compound, symmetry, system, functional, remark, E_f [eV]
Cd5S3SeTe, Cm, "neutral vacant Cd site (Va_Cd) (site 4 of 5), 30-atom cell, chemical potentials of the pure elements", r2SCAN+SOC, doubtful: it includes the strain energy of another functional's geometry, 3.83